Calculated properties

DD-RSH-CAM predicts that a Pt dopant on a Ga site (Pt_Ga) in CuAu-ordered AlGaAs2 (chemically ordered alloy) has a nearest-neighbour Pt–As distance, charge state +2 of 2.40 Å, a magnitude of the Pt displacement from its lattice site for defect charge +2 of 0.05 Å, a nearest-neighbour Pt–As distance, charge state +1 of 2.42 Å, a magnitude of the Pt displacement from its lattice site for defect charge +1 of 0.01 Å, a nearest-neighbour Pt–As distance, charge state 0 of 2.42 Å and a magnitude of the Pt displacement from its lattice site for defect charge 0 of 0.11 Å.
DD-RSH-CAM predicts that interstitial Pt in zinc-blende GaAs (F-43m) (remark: this charge state isn't settled) has a nearest-neighbour Pt–As distance, charge state +2 of 2.45 Å.